Simulation summary

According to HSE06@PBE, Mo2SSe3 (space group P3m1) (+3% biaxial strain in (0001), no Poisson relaxation) has a computed E_gap of 0.75 eV.